triclinic ordered GaAlSTe0.5Se1.5 (P1) by MS2 (remark: doubtful: it includes the strain energy of another functional's geometry) -> energy of mixing from GaAlSSe2 and GaAlSTe2 in the Cc structure 3.356 meV/atom